## interstitial H near the interface of pseudomorphic Al0.5Ga0.5N on GaN(0001), 0.1 Å into the Al0.5Ga0.5N from interface 2, the N face, (000-1), of GaN against Al0.5Ga0.5N, bonded to 1 Ga + 1 N at charge +1, bonded to 2 Al + 1 Ga at charge -1
HSE06 results
remark: one site in one model; one charge is only metastable; this method missed its lab check; includes rebonding
Franck–Condon (vertical) charge transition level, 0 → +1, above the GaN valence band edge: -0.07 eV
E_relax after vertical transition (0 → +1): 3.69 eV
ΔQ (+1/0): 6.9 amu^½ Å

## an N vacancy near the interface of Al2SiO5 on GaN(0001), 3.5 Å into the GaN from interface 2, the N face, (000-1), of GaN against Al2SiO5, at a site bonded to 4 Ga
HSE06 results
remark: one site in one model; a metastable level; not converged with the cell's size; an unsure charge correction; this method missed its lab check
Franck–Condon (vertical) charge transition level, +2 → +1, above the GaN valence band edge: 2.07 eV
E_relax after vertical transition (+2 → +1): 0.95 eV
Franck–Condon (vertical) charge transition level, +1 → +2, above the GaN valence band edge: 0.27 eV
E_relax after vertical transition (+1 → +2): 0.85 eV
ΔQ (+2/+1): 3.4 amu^½ Å

## near-interface H interstitial at Si3N4 on GaN(1-100), in GaN, 0.0 Å from interface 2, +1 charge state attached to 1 N, -1 charge state attached to 1 Si
HSE06 results
remark: one site in one model; a metastable level; the defect moves or rebonds away from this site; the H stays a proton, with its electrons on the stack's own atoms; its depth differs with its charge; this method missed its lab check; includes rebonding
Franck–Condon (vertical) charge transition level, -1 → 0, above the GaN valence band edge: 0.97 eV
E_relax after vertical transition (-1 → 0): 1.89 eV
ΔQ (0/-1): 8.9 amu^½ Å

## Ga vacancy near the pseudomorphic Al0.25Ga0.75N/GaN(0001) interface, in Al0.25Ga0.75N, 4.2 Å from interface 1 (GaN (0001), Ga face, against Al0.25Ga0.75N), 4 N first neighbours
HSE06 results
remark: one site in one model; a metastable level; the defect moves or rebonds away from this site; a broken-symmetry spin state; this method missed its lab check; includes rebonding
Franck–Condon (vertical) charge transition level, +2 → +1, above the GaN valence band edge: 2.78 eV
E_relax after vertical transition (+2 → +1): 2.11 eV
ΔQ (+2/+1): 11.0 amu^½ Å

## an N vacancy near the interface of SiO2 on GaN(1-100), 1.7 Å into the GaN from interface 1, at a site bonded to 4 Ga
HSE06 results
remark: one site in one model; one charge is only metastable; this method missed its lab check; includes rebonding
Franck–Condon (vertical) charge transition level, -3 → -2, above the GaN valence band edge: 3.72 eV
E_relax after vertical transition (-3 → -2): 0.78 eV
ΔQ (-2/-3): 4.0 amu^½ Å

## near-interfacial nitrogen vacancy in the HfO2/GaN(0001) system, 6.2 Å into the GaN from interface 2 (N-face (000-1) GaN against HfO2), site bonded to 4 Ga
HSE06 results
remark: one site in one model; a metastable level; this method missed its lab check; includes rebonding
Franck–Condon (vertical) charge transition level, +3 → +2, above the GaN valence band edge: 1.67 eV
E_relax after vertical transition (+3 → +2): 1.01 eV
Franck–Condon (vertical) charge transition level, +2 → +3, above the GaN valence band edge: -0.26 eV
E_relax after vertical transition (+2 → +3): 0.91 eV
ΔQ (+3/+2): 6.0 amu^½ Å